DFT results

[TASK] interstitial H near the interface of nitrided SiO2 on the polar faces of 4H-SiC, 3.5 Å into the amorphous SiO2 from interface 1, the Si face, (0001), of 4H-SiC against nitrided SiO2, bonded to 1 O at charge +1, bonded to 1 Si at charge -1 (remark: one site in one model; its depth differs with its charge; the same calculation in HSE06 missed its lab check): transition level above valence band of 4H-SiC (+1/-1) = 1.82 eV